First-principles data

harmonic transition-state theory on RPBE//rev-vdW-DF2 predicts that the reaction Ru(PhEt)(chd)* → Ru(cyclo[C(CHCH3)CHCHCHCHCH])(chd)* + H* on Ru(0001) precovered with 10.1 H per nm² (1.59 nm² cell, PhEt: ethylbenzene, chd: 1,3-cyclohexadiene) (remark: the search may have missed a lower arrangement of the layer; may be too fast, as any rise to the separated fragments isn't counted; the reactant is unbound in this method, so this means little) has a log10 of the forward rate constant in s⁻¹ (200 °C) of 8.7, a log10 of the forward rate constant in s⁻¹ (300 °C) of 9.4 and a log10 of the forward rate constant in s⁻¹ (400 °C) of 10.0.
harmonic transition-state theory on optB88-vdW//rev-vdW-DF2 predicts that the reaction Mo(acac)3* + H* → Mo(acac)2* + Hacac* on Mo(110) (Hacac: acetylacetone (enol), acac: acetylacetonate) (remark: the same calculation in rev-vdW-DF2 missed its lab check on barriers; the saddle is only one stage's, and another may be higher; a much lower path may exist; DFT didn't follow the whole path) has a log10 of the forward rate constant in s⁻¹ (200 °C, per site at unit coverages) of -8.6, a log10 of the forward rate constant in s⁻¹ (300 °C, per site at unit coverages) of -4.5, a log10 of the forward rate constant in s⁻¹ (400 °C, per site at unit coverages) of -1.7 and a log10 of the backward rate constant in s⁻¹ (300 °C, per site at unit coverages) of -0.3.
harmonic transition-state theory on optB88-vdW//rev-vdW-DF2 gives the reaction Ir(hfac)* + O* → Ir(CF3C(O)CC(CF3)O)* + OH* on Ir(111) (hfac: hexafluoroacetylacetonate) (remark: the same calculation in rev-vdW-DF2 missed its lab check on barriers; the barrier may be too low, as DFT didn't follow the whole path) a log10 of the forward rate constant in s⁻¹ (200 °C, per site at unit coverages) of -6.2, a log10 of the forward rate constant in s⁻¹ (300 °C, per site at unit coverages) of -2.9, a log10 of the forward rate constant in s⁻¹ (400 °C, per site at unit coverages) of -0.6 and a log10 of the backward rate constant in s⁻¹ (300 °C, per site at unit coverages) of 0.9.
harmonic transition-state theory on r²SCAN+rVV10//rev-vdW-DF2 predicts that the reaction Rh(acac)(CO)2* + O* → Rh(acac)(CO)* + CO2* on Rh(211) (acac: acetylacetonate) (remark: the same calculation in rev-vdW-DF2 missed its lab check on barriers; the path may rise further; only an estimate, as no saddle converged; the slab's lower magnetic state isn't used) has a log10 of the forward rate constant in s⁻¹ (200 °C, per site at unit coverages) of -8.4, a log10 of the forward rate constant in s⁻¹ (300 °C, per site at unit coverages) of -4.8, a log10 of the forward rate constant in s⁻¹ (400 °C, per site at unit coverages) of -2.2 and a log10 of the backward rate constant in s⁻¹ (300 °C, per site at unit coverages) of -2.3.